Calculated properties

r2SCAN+rVV10 predicts that Mo(C6H6)2 adsorbed on a full inhibitor layer of acetylacetone (enol) (bound by Hacac → C5H7O2* + ½ H2; 2.7 per nm²), less one molecule per cell, on bare tungsten(110) (slab cell with a surface area of 1.48 nm²) (remark: not checked against measurements; a structure isn't fully relaxed) has an energy of molecular adsorption, with negative values meaning bound of -1.97 eV. optB88-vdW//r2SCAN+rVV10 gives MoO2Cl2 adsorbed on a full inhibitor layer of tris(dimethylamino)(methyl)silane (bound by SiMe(NMe2)3 + H* → SiC5H15N2* + C2H7N; 1.4 per nm²), less one molecule per cell, on a-SiO2 slab with 4.1 surface OH per nm² (slab cell with a surface area of 1.45 nm²) (remark: not checked against measurements; one patch of a glass that a learned potential made; the slab has a lower form) an energy of molecular adsorption, with negative values meaning bound of -0.90 eV. r2SCAN+rVV10 gives (cyclopentadienyl)tris(dimethylamido)hafnium adsorbed on a full inhibitor layer of trimethoxy(propyl)silane (bound by Si(nPr)(OMe)3 → SiC6H15O3* + ½ H2; 1.9 per nm²), less one molecule per cell, on bare ruthenium(0001) (slab cell with a surface area of 1.57 nm²) (remark: not checked against measurements) an energy of molecular adsorption, with negative values meaning bound of -2.00 eV. rev-vdW-DF2//r2SCAN+rVV10 predicts that trimethylgallium adsorbed on a full inhibitor layer of aniline (bound by aniline → C6H6N* + ½ H2; 2.6 per nm²) on bare molybdenum(110) (slab cell with a surface area of 1.54 nm²) (remark: not checked against measurements) has an energy of molecular adsorption, with negative values meaning bound of -0.60 eV. rev-vdW-DF2//r2SCAN+rVV10 gives tricarbonyl(trimethylenemethane)ruthenium adsorbed on a full inhibitor layer of aniline (bound by aniline → C6H6N* + ½ H2; 5.4 per nm²) on bare Cu(111) (1.48 nm² cell) (remark: not checked against measurements) an energy of molecular adsorption, with negative values meaning bound of -0.30 eV. rev-vdW-DF2//r2SCAN+rVV10 predicts that HfCl4 adsorbed on m-HfO2(-111) with surface hydroxyls present as bridging OH (2.3 nm⁻²) and terminal OH (2.3 nm⁻²) (slab cell with a surface area of 1.31 nm²) (remark: not checked against measurements) has an energy of molecular adsorption, with negative values meaning bound of -2.48 eV. ωB97M-V//r2SCAN+rVV10 gives bis(ethylcyclopentadienyl)ruthenium adsorbed on a full inhibitor layer of butylphosphonic acid (bound by BuPO3H2 + OH* → PC4H10O3* + H2O; 4.5 per nm²) on hydroxylated m-ZrO2(-111) slab carrying 4.5 bridging OH per nm² (slab cell with a surface area of 1.33 nm²) (remark: not checked against measurements; the reference layer relaxed to a lower form) an energy of molecular adsorption, with negative values meaning bound of -0.98 eV. HSE06-D3(BJ)//r2SCAN+rVV10 predicts that benzenethiol adsorbed on a-Al2O3 slab with 7.2 surface OH per nm² (slab cell with a surface area of 1.11 nm²) (remark: not checked against measurements; one patch of a glass that a learned potential made; the slab has a lower form) has an energy of molecular adsorption, with negative values meaning bound of -1.21 eV. rev-vdW-DF2//r2SCAN+rVV10 gives imidazole adsorbed on TiN (100), bare (slab cell with a surface area of 1.16 nm²) (remark: not checked against measurements; its electronic state is in doubt) an energy of molecular adsorption, with negative values meaning bound of -1.03 eV. HSE06-D3(BJ)//r2SCAN+rVV10 gives Mo(CO)6 adsorbed on a full inhibitor layer of acetic acid (bound by AcOH + NH2* → C2H3O2* + NH3; 4.3 per nm²) on NH2/NH-terminated amorphous Si3N4 (4.3 NH2/nm², 4.3 NH/nm²) (slab cell with a surface area of 1.16 nm²) (remark: not checked against measurements; one patch of a glass that a learned potential made; the slab has a lower form) an energy of molecular adsorption, with negative values meaning bound of -0.64 eV. r2SCAN+rVV10 gives (dimethylamino)trimethylsilane adsorbed on bare cobalt(0001) (slab cell with a surface area of 0.84 nm²) an energy of molecular adsorption, with negative values meaning bound of -1.08 eV. rev-vdW-DF2//r2SCAN+rVV10 predicts that tetraisopropoxohafnium adsorbed on a-TiO2 slab with 4.1 surface OH per nm² (slab cell with a surface area of 1.46 nm²) (remark: not checked against measurements; one patch of a glass that a learned potential made) has an energy of molecular adsorption, with negative values meaning bound of -2.46 eV. r2SCAN+rVV10 gives HfCl4 adsorbed on a full inhibitor layer of aniline (bound by aniline + OH* → C6H6N* + H2O; 3.9 per nm²), less one molecule per cell, on a-Ta2O5 slab with 4.7 surface OH per nm² (slab cell with a surface area of 1.27 nm²) (remark: not checked against measurements; one patch of a glass that a learned potential made; the slab has a lower form) an energy of molecular adsorption, with negative values meaning bound of -1.14 eV.